Within r2SCAN+rVV10, imidazole adsorbed on Ru(0001), with a quarter layer of O in hcp hollows (2×2) (molecular adsorbate, areal density 0.99 nm⁻²) (remark: not checked against measurements) is found to have a binding energy to the surface (negative if bound) of -1.76 eV.
Within TASK on r2SCAN+rVV10 geometries, an MFM capacitor at V = 0 (film: Pca21 Hf0.5Zr0.5O2 (001), both electrodes: W (110)) (film: ordered alloy of 8 cation planes, biaxial strain: -1%, electrodes: bcc W strained to the film, interfaces: abrupt, single domain, P reference: cubic fluorite) (remark: not checked against measurements) is found to have an E_⊥ in the film (normal to the film plane, negative if opposing P) of 1.4 MV/cm.
Within LAK on r2SCAN geometries, a Ga atom (bonded to 4 O; 3.79 Å from the defect) at an O vacancy (charge +2; the missing O was bonded to 2 Ga and 1 Zn; nearest metals Zn at 2.6 Å, Ga at 2.9 Å, Ga at 3.0 Å, Ga at 3.1 Å and Ga at 3.2 Å) in amorphous GaZnO_x (Ga/Zn = 2/1) (remark: such values missed their lab check; a learned potential made the glass) is found to have a ⁷¹Ga quadrupole coupling C_Q (eQV_zz/h) of -16.2 MHz.
Within rev-vdW-DF2, CN adsorbed on Al/Ir-terminated IrAl(110) (surface cell area 1.02 nm²) is found to have a φ (coverage 3.9 nm⁻²) of 6.17 eV, a mean atoms-in-molecules (Bader) net charge per adsorbate at 3.9 per square nanometre of -0.82 e, a φ (coverage 5.9 nm⁻²) of 6.80 eV, a mean atoms-in-molecules (Bader) net charge per adsorbate at 5.9 per square nanometre of -0.77 e, a φ (coverage 6.8 nm⁻²) of 6.84 eV and a mean atoms-in-molecules (Bader) net charge per adsorbate at 6.8 per square nanometre of -0.78 e.
Within HSE06 on r2SCAN geometries, the 18 Ga atoms in amorphous 2:1:1 indium-gallium-zinc oxide (quenched, defect-free, sample ID 1) (remark: such values missed their lab check; a learned potential made the glass) is found to have a mean absolute ⁷¹Ga quadrupolar coupling constant C_Q over all sites of 17.1 MHz, an average magnitude of C_Q(⁷¹Ga) for the 11 Ga atoms bonded to 4 O of 17.5 MHz and an average magnitude of C_Q(⁷¹Ga) for the 6 Ga atoms bonded to 5 O of 18.0 MHz.
ZrCl4 adsorbed on the hydroxylated (010) surface of β-Ga2O3 bearing 5.8 terminal OH/nm² and 5.8 bridging OH/nm² (molecular adsorbate, areal density 0.73 nm⁻²) was studied in r2SCAN+rVV10 (remark: not checked against measurements; partly dissociated, with a bond stretched by over 18%; at best metastable, as a reacted form is lower in r2SCAN+rVV10), where its binding energy to the surface (negative if bound) equals -2.50 eV.
gaseous RuCl2Br2 (name: dibromodichlororuthenium) was studied in ωB97M-V without VV10//ωB97X-D3(BJ), where its permanent dipole moment (PDM) equals 0.26 D.
heavily niobium-doped In2O3 (Ia-3) with 6.25% indium-site substitution (1.9×10²¹ cm⁻³) (charge-neutral periodic doping, site bonded to 6 oxygen atoms, cell fixed to the undoped r2SCAN lattice, dopant site symmetry 2, no spin-orbit interaction) was studied in TASK on r2SCAN geometries (remark: not checked against measurements; another form is close in energy, and other methods may prefer it; the Fermi level is uncertain), where its height of the Fermi level above the conduction band bottom equals 1.417 eV.
A surface Ti atom (bonded to 5 O; 1.4 Å below the surface's top heavy atom; one of 6 alike) of bare (110) surface of rutile TiO2 was studied in r2SCAN ΔSCF on r2SCAN+rVV10 geometries (remark: its calibration, in a metal, may not carry over; less sure, as electrons probably drifted into a level that the hole pulls down; less sure for a transition metal in a compound), where its E_B(Ti 2p3/2) (E_vac = 0, calibrated to one experimental line) equals 463.79 eV.
Within r2SCAN+rVV10, Hf0.5Zr0.5O2 (Pca2₁) ((111) film, 0% biaxial strain, one Hf16Zr16O64 SQS) (remark: not checked against measurements) is found to have an a-axis lattice parameter of 5.249 Å, a unit-cell parameter b of 5.041 Å and a cell length c of 5.063 Å.
Within r2SCAN+rVV10, a full inhibitor layer of isopropanol (bound by iPrOH → C3H7O* + ½ H2) on bare W(110) (1.48 nm² cell, 4.0 molecules per nm²) is found to have a largest pinhole diameter after desorption of the least strongly bound molecule of 2.4 Å, a van der Waals surface coverage of 0.89, a diameter of the largest gap in the layer of 1.3 Å and a mean top-atom height of the adsorbed molecules above the surface of 4.6 Å.
An O interstitial adjacent to the H interstitial in cubic yttrium(III) oxide (charge +1, atom: O with 1 H at 0.99 Å, 4 Y at 2.37 to 2.81 Å and 1 O at 2.72 Å, 1.0 Å from the defect) was studied in PBEsol ΔSCF on r2SCAN geometries (remark: such values missed their lab check), where its O 1s binding energy shift with respect to the pristine bulk equals 2.42 eV.
Within r2SCAN+rVV10, N-site H substitutional in a freestanding hexagonal BN sheet (remark: depends on the cell's size; a lower bound, as the guest's own compounds aren't counted; not checked against measurements) is found to have a neutral dopant formation energy in B-rich conditions with H2(g) as the H reference of 3.54 eV and a neutral dopant formation energy in N-rich conditions with H2(g) as the H reference of 6.23 eV.
Within RPBE + Boltzmann transport, Rh3W (P63/mmc) (remark: the same calculation in r2SCAN missed its lab check) is found to have a ρ_a(373 K), phonon-limited of 31.0 uOhm cm, a phonon-limited electrical resistivity along c at 373 K of 25.9 uOhm cm and a direction-averaged phonon-limited resistivity at 373 K of 29.1 uOhm cm.
An O atom (bonded to 3 In and 1 Zn; 2.77 Å from the defect) (the highest in shift of 3 such) at interstitial H (charge -1; as H on metal; nearest metals In at 2.0 Å, In at 2.0 Å, Zn at 2.4 Å, Zn at 2.8 Å and In at 3.6 Å) in amorphous 5:1:3 indium-gallium-zinc oxide was studied in r²SCAN (remark: not checked against measurements; a learned potential made the glass; usually not the lowest form at this charge; without the cell's charged background, about 0.2 eV higher per unit of positive charge; with the core hole its sign may differ), where its O 1s binding energy shift without final-state effects, relative to the O average in the defect-free film equals 0.09 eV and its initial-state oxygen 1s core-electron binding energy minus that of the same atom without the defect equals 0.00 eV.
Within optB88-vdW//rev-vdW-DF2, atomic O adsorbed on Mo(110) precovered with 1.7 PhEt per nm² (1.75 nm² cell, PhEt: ethylbenzene) (remark: the same calculation in rev-vdW-DF2 missed its lab check on clean surfaces; the search may have missed a lower arrangement of the layer; the clean surface's cell may differ in width) is found to have a ΔΔE_ads vs. clean surface (positive = weaker binding) of -0.06 eV.